1. Co2Pt [Cmcm]: r²SCAN maximum on-site magnetic moment 2.10 μB, saturation magnetic polarisation J_s 1.34 T, modulus of the electron spin polarization P(E_F) 62 %, E(lowest non-FM order) − E(FM) 102.3 meV per magnetic atom
2. monoclinic K2FeO3 [P2_1/c]: r2SCAN+U enthalpy of formation -1.61 eV/atom
3. rhombohedral Ba2SbI [R-3m]: GGA-PBE calculated E_g^dir 1.14 eV
4. hexagonal KBa(CO3)F [P-6m2]: r2SCAN+rVV10 atomic volume 18.4 Å^3/atom
5. orthorhombic CsLuGeO4 [Pnma]: HSEsol enthalpy of formation -2.48 eV/atom
6. Tl2MnF6 [P4/nmm]: HSE06 atomic volume 17.6 Å^3/atom
7. rhombohedral LuBiO2Cl2 [R3m]: r2SCAN+rVV10 atomic volume 19.7 Å^3/atom
8. monoclinic AgBi2FeS5 [P2/m]: r²SCAN atomic volume 24.7 Å^3/atom
9. tetragonal Cs3I2Cl3 [P4/mmm]: r2SCAN+rVV10 theoretical density 3.51 g/cm³, energy relative to competing phases 40 meV per atom, energy of cohesion 2.87 eV/atom
10. CaNiAsH [P4/nmm]: r²SCAN net spin moment 0.00 μ_B/atom
11. Ce4NiSb4 [Immm]: r²SCAN theoretical density 6.71 g/cm³, energy relative to competing phases 35 meV per atom, energy of cohesion 4.64 eV/atom, D(E_F) 0.54 per eV per atom
12. tetragonal ZrIn3 [I4/mmm]: r²SCAN shear modulus G 54 GPa, E-modulus 134 GPa
13. cubic TlTaO3 [Fd-3m]: HSE06 calculated E_g^dir 1.98 eV, theoretical density 9.50 g/cm³, energy relative to competing phases -49 meV per atom
14. monoclinic Nd2CoCrO6 [P2_1/c]: r²SCAN (remark: 4f moments left out) maximum on-site magnetic moment 2.35 μB, saturation magnetic polarisation J_s 0.31 T, E(lowest non-FM order) − E(FM) 28 meV per magnetic atom
15. orthorhombic CuHCl2F [Pnma]: GGA-PBEsol enthalpy of formation -0.90 eV/atom
16. cubic GdAg6Zn [Fm-3m]: r²SCAN atomic volume 18.6 Å^3/atom
17. tetragonal LiCuIn2Se4 [I-4]: r2SCAN+rVV10 enthalpy of formation -0.78 eV/atom
18. tetragonal Ba2Mg4PtHg3 [P4mm]: r²SCAN net spin moment 0.00 μ_B/atom
19. rhombohedral Ba2CoRuO6 [R3m]: r²SCAN (remark: the magnetic order is undecided) net spin moment 0.20 μ_B/atom
20. half-Heusler LiMgAs: r²SCAN atomic volume 19.5 Å^3/atom
21. tetragonal RbMnSb [P4/nmm]: GGA-PBE theoretical density 4.57 g/cm³, energy relative to competing phases 88 meV per atom, energy of cohesion 2.66 eV/atom
22. trigonal MgCd(BF4)F3 [P-3]: r2SCAN+rVV10 theoretical density 3.68 g/cm³, energy of cohesion 4.69 eV/atom
23. tetragonal KAgF2 [I4_1/amd]: evGW0 calculated electronic band gap 4.66 eV
24. tetragonal Ag2CuNbSe4 [I-4]: vdW-DF-cx theoretical density 5.87 g/cm³, energy relative to competing phases 169 meV per atom
25. hexagonal cesium manganese iodide [P6_3/mmc]: r2SCAN+U+rVV10 energy of the FM state above the lowest magnetic order (collinear or noncollinear) 23 meV per magnetic atom
26. Hf4H7 [P-43m]: r²SCAN calculated electronic band gap 0.00 eV
27. triclinic (SCl2)(POCl3) [P-1]: r2SCAN+rVV10 calculated E_g^dir 2.20 eV
28. hexagonal CaPtBe [P6_3/mmc], no spin: r²SCAN enthalpy of formation -0.74 eV/atom
29. LiMgN [Pnma]: GGA-PBE net spin moment 0.00 μ_B/atom
30. TiSiTe3 [P-1]: r²SCAN atomic volume 30.0 Å^3/atom
31. triclinic KIOF4 [P1]: G0W0 with spin-orbit coupling calculated electronic band gap 8.52 eV
32. orthorhombic BaYCo2O5 [Pmma]: r²SCAN maximum on-site magnetic moment 2.53 μB, saturation magnetic polarisation J_s 0.00 T, E(lowest non-FM order) − E(FM) -187 meV per magnetic atom